DFT results

Q: What does PBEsol give for the Sc₆ZnTe₂ (101̄0) surface in P6̄2m, #189 (6.7-Å-thick slab)?
A: The work function is 3.32 eV.